- surface reaction C$_{2}$H$_{4}$(ads) → 2 CH$_{2}$(ads) on Ru/Si-terminated RuSi(110) (CsCl structure): RPBE//rev-vdW-DF2 activation barrier from the adsorbed reactant 2.09 eV, energy of the transition state relative to the gas-phase reactant 1.81 eV